Calculated properties

Ag9Cu (space group P4/mmm), (110) surface, 8.1 Å film by r²SCAN → average DOS within approximately ±0.2 eV of the Fermi level 0.286 states/eV per atom
Ca2Ag (space group P-62m), (10-10) surface, 14.1 Å film by PET-OMat-S (machine-learned potential) → γ_surf 0.4 J/m²
ordered Ta2W2.5Mo0.5 (space group P4/mmm) by PBEsol → average DOS within approximately ±0.2 eV of the Fermi level 0.512 states/eV per atom, arithmetic mean of the Voigt and Reuss shear moduli 103.1 GPa, VRH Young's modulus 274.6 GPa, elastic tensor component C11 432.1 GPa, elastic tensor component C12 205.3 GPa, elastic tensor component C13 183.5 GPa
AlIrTcTa (space group F-43m), (110) surface plane, 6.5 Å film by HSE12s → E_vac − E_F 4.7 eV
Ba2CuGa3Ge4 (space group C222) by PBEsol → average DOS within approximately ±0.4 eV of the Fermi level 0.310 states/eV per atom
Rb4OBr2 (space group I4/mmm), (001) surface plane, 8.5 Å film by WC (remark: doubtful: it includes the strain energy of another functional's geometry) → γ_surf 0.1 J/m²
CoNbGe (space group Pnma), (010) surface plane, 5.6 Å film by r2SCAN+rVV10 → average DOS within approximately ±0.2 eV of the Fermi level 1.099 states/eV per atom
LiNbO3-type TiZnO3, Re_Ti defect, 1 in 8 by r²SCAN → a-axis lattice constant 5.100 Å, unit cell dimension c 13.74 Å, average nearest-neighbor distance at the 3-coordinate dopant site 1.992 Å, atomic volume change ΔΩ/Ω_0 0.593 %
MgSc2Ni (space group P4/mmm), (110) surface, 6.8 Å film by LDA (remark: doubtful: it includes the strain energy of another functional's geometry) → γ_surf 1.3 J/m²
monoclinic NbTe2 (space group C2/m), Na_Nb defect (site 2 of 2), 1 in 9 by PBEsol → ΔE_sub 1.7 eV
PtCa2O4 (space group Pbam) by GW (G0W0 from r2SCAN) → theoretical band-gap energy 2.8 eV
TaYBa2O6 (space group I4/m), (100) surface plane, 8.9 Å film by HSE06 → average nearest-neighbour interatomic distance 2.098 Å, distance between the top and bottom atomic planes of the slab 8.101 Å, shortest interatomic distance 1.846 Å
ordered Sn0.25Ge0.75Se0.75Te0.125S0.125 (space group Imm2) by BEEF-vdW → electron band mass 0.89 m_0
IrCo2Mo2Si4 (space group Cm) by BEEF-vdW (remark: doubtful: it includes the strain energy of another functional's geometry) → E_f -0.3 eV atom⁻¹
BiMgS2Br (space group C2/m) by GLLB-SC → hole effective mass (harmonic mean over directions) 1.553 m_0
AlZn3 (space group P4/mmm), neutral V_Zn defect (next to 4 Al and 8 Zn), 32-atom cell by r²SCAN (remark: doubtful) → average DOS within approximately ±0.4 eV of the Fermi level 0.270 states/eV per atom
WTi2 (space group I4/mmm), (110) surface plane, 6.8 Å film by PBEsol → E_vac − E_F 4.7 eV
Al8In (space group I4/mmm), (001) surface plane, 6.0 Å film by r2SCAN+SOC (remark: doubtful) → average DOS within approximately ±0.2 eV of the Fermi level 0.483 states/eV per atom
AlHf2B6 (space group P6/mmm), (10-10) surface plane, 13.9 Å film by r2SCAN+SOC → average DOS within approximately ±0.2 eV of the Fermi level 0.275 states/eV per atom
Al5Ti (space group Cmmm), neutral H_i defect, 36-atom cell by HSE06 → average DOS within approximately ±0.4 eV of the Fermi level 0.456 states/eV per atom
SnCu3 (space group P63/mmc), Na_Sn defect, 1 in 6 by PBEsol → average DOS within approximately ±0.4 eV of the Fermi level 0.277 states/eV per atom
AlPtMo5Ti (space group Pmm2) by WC → average DOS within approximately ±0.4 eV of the Fermi level 0.972 states/eV per atom
Ti4N (space group Cmmm), As_N defect, 1 in 6 by PET-MAD-S 1.6 (machine-learned potential) → ΔE_sub 4.4 eV
stannite HgCu2GeS4 (space group I-42m) by HSE06 → theoretical band-gap energy 1.1 eV [experiment: HgCu2GeS4 (high-temperature orthorhombic, Pmn21): band gap = 1.6 eV]
PdBaCl4 (space group Pbcn), (010) surface plane, 6.2 Å film by HSE06 → theoretical E_g^dir 3.159 eV
Al16WPd7 (space group Fmmm), close pair by AM05 → average DOS within approximately ±0.4 eV of the Fermi level 0.387 states/eV per atom
TiWB2 (space group Amm2), (110) surface, 4.4 Å film by MS-B86bl → average DOS within approximately ±0.2 eV of the Fermi level 0.637 states/eV per atom
HfTi2CN2 (space group P-3m1), P_N defect (site 3 of 3), 1 in 16 by PBEsol → average DOS within approximately ±0.4 eV of the Fermi level 0.335 states/eV per atom
CrCo (space group Pmma), (001) surface, 8.6 Å film by r2SCAN-L → E_vac − E_F 4.2 eV
W3Ni2N (space group P4132), neutral W vacancy, 24-atom cell, from the pure elements by PBEsol → formation enthalpy 2.4 eV
ordered PtGe0.5Sn0.5 (space group Pmmn), (001) surface plane, 13.7 Å film by HSE06 → average DOS within approximately ±0.2 eV of the Fermi level 0.302 states/eV per atom
VNCl4 (space group P-1), neutral N_i defect, 36-atom cell by vdW-DF2 (remark: doubtful) → theoretical largest energy gap near the Fermi level 0.396 eV